We ran MACE-MPA-0 (machine-learned potential) on O8 Si1 Ti1 Zr2 [#65] and found that its formation energy from the elements is -3.12 eV atom⁻¹.